Within DFT (r2SCAN), monoclinic KYAs2O7 (space group C2) is found to have an electron DOS effective mass of 0.54 m_0, a NC (300 K) of 1e+19 cm⁻³, an energy difference between the first and second conduction bands of 1.87 eV, an effective mass of a hole (m*h) of 9.4 m_0, a hole DOS mass mdh of 15 m_0 and a NV (300 K) of 1.4e+21 cm⁻³.